DFT results

| Crystal | Space group | Functional | Result |
|---|---|---|---|
| ordered In$_{0.75}$Al$_{0.25}$Te | Pmn2$_1$, #31 | DFT-HSE06 | calculated E$_{gap}$ with SO coupling 0.00 eV |
| CrSCl | Pmmn, #59 | r²SCAN+rVV10 | m$_h$* along b 0.42 m₀; m$_h$* (∥ a) 2.0 m₀; hole effective mass along the c axis 2.5 m₀ |
| CsAgAc$_2$F$_8$ (cesium silver actinium fluoride) | P2/m, #10 | DFT-r2SCAN | splitting of the top two valence bands 0.54 eV |
| K$_2$Ca$_2$(CO$_3$)$_3$ | R3, #146 | DFT-r2SCAN | in-plane (ab) electron effective mass 0.71 m₀; electron effective mass m$_e$* along the c direction 0.78 m₀ |